DFT results

compound; symmetry; method; resistivity temperature coefficient α at 300 K [% per K]; electrical resistivity at 77 K [micro-ohm cm]; electrical resistivity ρ at 300 K of a 8 nm wire oriented along the most favourable of the three axes [micro-ohm cm]; current-weighted average electron MFP ⟨ℓ⟩ at 300 K [nm]; Drude relaxation time at 300 K [fs]; κ_e (Wiedemann–Franz, 300 K) [W/(m K)]
tetragonal Nb2MoSn; P42/mmc; r²SCAN; 0.37; 14; 120; 3.5; 8.8; 7.1